Compound & Symmetry & Method & Formation energy [eV/atom] \\
\hline
YMgPd$_{6}$ & P4/mmm & DFT-r2SCAN & -0.66 \\
La3Ni8Ga & R3m & DFT-r2SCAN & -0.27 \\